First-principles data

formula, space group, functional, ⟨q_Bader⟩(Rb) [e], ⟨q_Bader⟩(Cd) [e], ⟨q_Bader⟩(Fe) [e], ⟨q_Bader⟩(Cl) [e]
Rb2CdFeCl6, C2/m, r²SCAN+U+rVV10, 0.88, 1.22, 1.37, -0.72